DFT results

Formula & Space group & Functional & Formation energy [eV/atom] \\
\hline
V$_3$MgSi$_2$O$_8$ & R$\bar{3}$m & DFT-r2SCAN & -2.72 \\
HoCoNi2Be2 & Cmmm & DFT-r2SCAN & -0.38 \\
SrZnO2 & Pnma & DFT-r2SCAN & -2.32 \\
Mn2Fe3Si & R-3m & DFT-r2SCAN & -0.14 \\
Y$_3$Si$_2$Te$_2$ & P$\bar{6}$m2 & r²SCAN+rVV10 & -1.24 \\
Ni$_2$CoY$_4$KC$_9$ & Pmn2$_1$ & DFT-r2SCAN & -0.29 \\
Ba$_2$PbTiO$_6$ (barium lead titanium oxide) & Fm$\bar{3}$m & DFT-r2SCAN & -2.66 \\
Sc6CoTe2 & P-62m & DFT-r2SCAN & -0.69 \\
Mg2TiIr2 & P-3m1 & DFT-r2SCAN & -0.48 \\
Cu$_2$Mg$_{11}$S$_{12}$ (copper magnesium sulfide) & P$\bar{3}$m1 & DFT-r2SCAN & -1.46 \\
ilmenite-type CaPbO3 & R-3 & DFT-r2SCAN & -1.96 \\
hexagonal strontium nickelate & - & DFT-r2SCAN & -1.94 \\